At the GGA-PBEsol level, BaAu2Ga in R-3m, no. 166 shows a formation energy of -0.55 eV/atom. According to r2SCAN+D3(BJ)-ATM, MgAg2SnS4 in P-42m, no. 111 (remark: without LO-TO splitting) has a top zone-centre optical mode of 351 cm^-1.